First-principles data

Q: What does DFT-HSE06 give for Nb incorporated on the vanadium sublattice in trigonal BaMgAg₂V₂O₈ (P3̄) (1 in 6)?
A: The theoretical largest gap near E_F is 4.266 eV and the theoretical energy of the lowest unoccupied state relative to the highest occupied state is 4.266 eV.